Computed values

praseodymium vanadium oxide (PrVO4) (I41/a, tetragonal) by derived from first-order quasi-harmonic phonons in HSE06 (with r2SCAN's k-mesh correction) → thermoelastic relaxation strength at 300 K (HSE06) 8.26 parts per thousand
MgAl2GeN4 (Pmn21, orthorhombic) by derived from first-order quasi-harmonic phonons in HSE06 (with r2SCAN's k-mesh correction) → thermoelastic relaxation strength at 300 K (HSE06) 2.50 parts per thousand